Calculated properties

Calculations on Al3CdCu2PS5 in P-4 with r2SCAN yield a formation energy of -0.9 eV/atom.